{"compound": "Zr3S2Te4", "space_group": "P3m1, #156", "method": "BEEF-vdW", "remark": "doubtful: it includes the strain energy of another functional's geometry", "formation enthalpy [eV atom⁻¹]": -1.11}
{"compound": "Ba5BiPO2", "space_group": "Cm, #8", "method": "PBEsol+D3(BJ)", "remark": "doubtful: it includes the strain energy of another functional's geometry", "formation enthalpy [eV atom⁻¹]": -1.82}
{"compound": "NaAg2AlBr6", "space_group": "Fm-3m", "method": "GGA-PBEsol", "formation enthalpy [eV atom⁻¹]": -0.64}
{"compound": "Ca2MgMoO6", "space_group": "C2/m", "method": "WC", "remark": "doubtful: it includes the strain energy of another functional's geometry", "formation enthalpy [eV atom⁻¹]": -2.79}
{"compound": "CaLi4Sb2", "space_group": "R-3m, #166", "method": "r²SCAN", "formation enthalpy [eV atom⁻¹]": -0.90}
{"compound": "Pt5Al6", "space_group": "Immm, #71", "method": "MS1", "remark": "doubtful: it includes the strain energy of another functional's geometry", "formation enthalpy [eV atom⁻¹]": -1.04}
{"compound": "Ni5SnAs2", "space_group": "Immm, #71", "method": "HSE", "formation enthalpy [eV atom⁻¹]": -0.29}
{"compound": "Mn5Ru", "space_group": "P-62m, #189", "method": "r²SCAN", "formation enthalpy [eV atom⁻¹]": 0.45}
{"compound": "VZr5C6", "space_group": "C2/m, #12", "method": "GGA-PBEsol", "formation enthalpy [eV atom⁻¹]": -0.80}
{"compound": "CaIn2Sb", "space_group": "P4/mmm, #123", "method": "r²SCAN+SOC", "formation enthalpy [eV atom⁻¹]": -0.49}
{"compound": "1T-silicon ditelluride", "method": "DFT-LDA", "formation enthalpy [eV atom⁻¹]": 0.02}
{"compound": "PtCuAl", "space_group": "Imma, #74", "method": "GGA-PBEsol", "formation enthalpy [eV atom⁻¹]": -0.43}
{"compound": "MnFe3", "space_group": "P4/mmm, #123", "method": "DFT-LDA", "remark": "doubtful: it includes the strain energy of another functional's geometry", "formation enthalpy [eV atom⁻¹]": 0.06}
{"compound": "Ba3LaAu4", "space_group": "P4/mmm, #123", "method": "GGA-PBEsol", "formation enthalpy [eV atom⁻¹]": -0.68}
{"compound": "CaIn2", "space_group": "R-3m", "method": "WC", "formation enthalpy [eV atom⁻¹]": -0.27}
{"compound": "PtPd6Cu", "space_group": "P4/mmm, #123", "method": "PET-OMat-S (machine-learned potential)", "formation enthalpy [eV atom⁻¹]": -0.05}
{"compound": "ordered Cs0.5Rb0.5Hg2As", "space_group": "Pmm2, #25", "method": "GGA-PBEsol", "formation enthalpy [eV atom⁻¹]": -0.13}
{"compound": "ordered NiCd0.5Zn0.5Se2", "space_group": "I-42m, #121", "method": "r²SCAN", "formation enthalpy [eV atom⁻¹]": -0.41}
{"compound": "Hg4LaZn", "space_group": "Pmma", "method": "GGA-PBEsol", "formation enthalpy [eV atom⁻¹]": -0.32}
{"compound": "Hg5BeS3Se3", "space_group": "P3m1, #156", "method": "PET-OMat-S (machine-learned potential)", "formation enthalpy [eV atom⁻¹]": -0.21}
{"compound": "Ca2La2CuAgO8", "space_group": "Amm2", "method": "BEEF-vdW", "remark": "doubtful: it includes the strain energy of another functional's geometry", "formation enthalpy [eV atom⁻¹]": -2.14}
{"compound": "NiAgB2Br8", "space_group": "P-3m1, #164", "method": "r²SCAN", "formation enthalpy [eV atom⁻¹]": -0.42}
{"compound": "Pb5HgSSe5", "space_group": "R3, #146", "method": "PET-MAD-S 1.6 (machine-learned potential)", "formation enthalpy [eV atom⁻¹]": -0.49}
{"compound": "TlSbF6 (thallium hexafluoroantimonate)", "space_group": "R-3m, #166", "system": "initialized in the R-3m phase", "method": "MS1", "formation enthalpy [eV atom⁻¹]": -2.22}
{"compound": "LaPdZn2Si", "space_group": "Imm2, #44", "method": "vdW-DF-cx", "remark": "doubtful: it includes the strain energy of another functional's geometry", "formation enthalpy [eV atom⁻¹]": -0.61}
{"compound": "MgZrPdIn", "space_group": "F-43m, #216", "method": "r²SCAN", "formation enthalpy [eV atom⁻¹]": -0.48}
{"compound": "Al6Ge5", "space_group": "R-3c, #167", "method": "r²SCAN+D3(BJ)", "remark": "doubtful: it includes the strain energy of another functional's geometry", "formation enthalpy [eV atom⁻¹]": 0.06}
{"compound": "ordered HgSe0.5Te0.5", "space_group": "Cm, #8", "method": "r²SCAN", "formation enthalpy [eV atom⁻¹]": -0.21}
{"compound": "RhPd2Pt2", "space_group": "C2/m, #12", "method": "MACE-MPA-0 (machine-learned potential)", "formation enthalpy [eV atom⁻¹]": 0.00}
{"compound": "Sr2PtAuGa12", "space_group": "I4/mmm, #139", "method": "PET-OMAD-S (machine-learned potential)", "formation enthalpy [eV atom⁻¹]": -0.44}
{"compound": "SnReSSe3", "space_group": "Pm", "method": "HSE", "remark": "doubtful: it includes the strain energy of another functional's geometry", "formation enthalpy [eV atom⁻¹]": -0.24}
{"compound": "Ni5Au3In4", "space_group": "P3m1, #156", "method": "DFT-LDA", "remark": "doubtful: it includes the strain energy of another functional's geometry", "formation enthalpy [eV atom⁻¹]": 0.04}